DFT results

Pt₂Ni₆GeSi₃ in Pm, No. 6; DFT (r2SCAN) (remark: doubtful: the average over energy may be far from the value at the Fermi level itself, and can even change the other way); electronic density of states near the Fermi level (within about 0.4 eV) 0.357 states/eV per atom
PtCu₃Al₈ in C222, No. 21, +1.5% biaxial strain in the (001) plane, other dimensions held; DFT-LDA; electronic density of states near the Fermi level (within about 0.4 eV) 0.384 states/eV per atom
MgCuZn₄O₆ in P3m1, No. 156, at 8 GPa; PBE+D3(BJ) (remark: doubtful: the run may have ended in a false, metastable or unconverged electronic or spin state); electronic density of states near the Fermi level (within about 0.4 eV) 0.247 states/eV per atom; largest local spin magnetic moment μ_spin 0.002 Bohr magnetons
Na₉Sn₄ in Cmcm, No. 63, +1.5% shear strain between [010] and [001]; DFT (PBE); electronic density of states near the Fermi level (within about 0.4 eV) 0.284 states/eV per atom; strain energy 0.132 meV per atom; stress in shear 0.105 GPa